{"formula": "amorphous Sb–Te–Se–S (11 at.% Sb, 69 at.% Te, 11 at.% Se and 9 at.% S)", "xc": "r2SCAN with HSE06's shift", "remark": "a learned potential made the glass", "refractive index (1550 nm)": 4.572}
{"formula": "amorphous Ga–Se–S (5 at.% Ga, 81 at.% Se and 14 at.% S)", "xc": "r2SCAN with HSE06's shift", "remark": "a learned potential made the glass", "refractive index (1550 nm)": 2.557}
{"formula": "amorphous As–Se (14 at.% As and 86 at.% Se)", "xc": "r2SCAN with HSE06's shift", "remark": "a learned potential made the glass", "refractive index (1550 nm)": 2.676}
{"formula": "amorphous Sb–Te (53 at.% Sb and 47 at.% Te)", "xc": "r2SCAN with HSE06's shift", "remark": "a learned potential made the glass", "refractive index (1550 nm)": 5.468}
{"formula": "amorphous As–Se (42 at.% As and 58 at.% Se)", "xc": "r2SCAN with HSE06's shift", "remark": "a learned potential made the glass", "refractive index (1550 nm)": 2.842}
{"formula": "amorphous Ge–Te–Se (48 at.% Ge, 20 at.% Te and 32 at.% Se)", "xc": "r2SCAN with HSE06's shift", "remark": "a learned potential made the glass", "refractive index (1550 nm)": 4.040}
{"formula": "amorphous Ga–Se (19 at.% Ga and 81 at.% Se)", "xc": "r2SCAN with HSE06's shift", "remark": "a learned potential made the glass", "refractive index (1550 nm)": 2.673}
{"formula": "amorphous Ge–As–Sb–Te (42 at.% Ge, 17 at.% As, 10 at.% Sb and 31 at.% Te)", "xc": "r2SCAN with HSE06's shift", "remark": "a learned potential made the glass", "refractive index (1550 nm)": 5.020}
{"formula": "amorphous Sb–Te–Se (35 at.% Sb, 42 at.% Te and 23 at.% Se)", "xc": "r2SCAN with HSE06's shift", "remark": "a learned potential made the glass", "refractive index (1550 nm)": 4.366}
{"formula": "amorphous As–S (39 at.% As and 61 at.% S)", "xc": "r2SCAN with HSE06's shift", "remark": "a learned potential made the glass", "refractive index (1550 nm)": 2.416}
{"formula": "amorphous Ge–Te–Se (26 at.% Ge, 36 at.% Te and 38 at.% Se)", "xc": "r2SCAN with HSE06's shift", "remark": "a learned potential made the glass", "refractive index (1550 nm)": 3.212}
{"formula": "amorphous Sb–Te (45 at.% Sb and 55 at.% Te)", "xc": "r2SCAN with HSE06's shift", "remark": "a learned potential made the glass", "refractive index (1550 nm)": 5.075}
{"formula": "amorphous In–Ge–Te (12 at.% In, 8 at.% Ge and 80 at.% Te)", "xc": "r2SCAN with HSE06's shift", "remark": "a learned potential made the glass", "refractive index (1550 nm)": 4.601}
{"formula": "amorphous Sn–Ge–Te (8 at.% Sn, 28 at.% Ge and 64 at.% Te)", "xc": "r2SCAN with HSE06's shift", "remark": "a learned potential made the glass", "refractive index (1550 nm)": 4.705}
{"formula": "amorphous Ge–Te–Se (24 at.% Ge, 36 at.% Te and 40 at.% Se)", "xc": "r2SCAN with HSE06's shift", "remark": "a learned potential made the glass", "refractive index (1550 nm)": 3.087}